First-principles data

| compound | space group | system | functional | remark | result |
|---|---|---|---|---|---|
| LaZnSi | P-6m2 | - | MACE-MPA-0 (machine-learned potential) | - | bulk modulus 65 GPa |
| Zr6CN4O | No. 5 | -1.5% isotropic strain within the (001) plane | GGA-PBEsol | - | volume 11.8 Å³ per atom |
| scheelite ZrGeO4 | - | -1.5% isotropic strain within the (001) plane | LDA | doubtful | hole mass (harmonic mean over directions) 1.465 m_e |
| Ti3VWN5 | No. 160 | - | HSE | - | formation energy -1.28 eV per atom |
| 3R-Ta2CS2 | No. 166 | +3% isotropic strain within the (0001) plane | HSE06+D3(BJ) | - | computed band gap 0.00 eV |
| Eu2CuAu3Si4 | C222 | - | PET-OMat-S (machine-learned potential) | - | volume 18.9 Å³ per atom |
| Cs2BaCd2Se4 | No. 12 | - | TASK | doubtful | hole mass (harmonic mean over directions) 1.325 m_e |
| Co2BO3F | R-3c | - | r²SCAN | not the ground state | magnetic moment 0.86 μB per atom |